1. Ga₂GeS (space group I4̄2d, #122): PBEsol+D3 conduction-band effective mass 0.06 m_e
2. Sb₄STe₅ (space group Cm, #8): rVV10 E_f -0.14 eV per atom
3. Ca₂La₂Ru (space group P2/m, #10), Fe dopant on a Ru site (FeRu), on 1 of 6 sublattice sites: DFT-HSE06 (remark: doubtful: the cells may differ in a second way, such as a distortion that only some of them made, so their differences needn't come from the stated change) average DOS within approximately ±0.4 eV of the Fermi level 0.761 states/eV per atom
4. BaLaRu₂Ge₂ (space group P4mm, #99), neutral Ge vacancy defect (VGe) (site 2 of 2), 24-atom cell, chemical potentials of the pure elements: DFT (LDA) (remark: doubtful: it includes the strain energy of another functional's geometry) energy of formation 3.65 eV